First-principles data

Y2PF3 in Cmmm
functional: PBEsol
average volume per atom: 23.3 A^3/atom

SiGe in P6_3mc, biaxial ε∥ = -1.5%, (11-20) plane
functional: GFN1-xTB (tight binding)
average volume per atom: 22.6 A^3/atom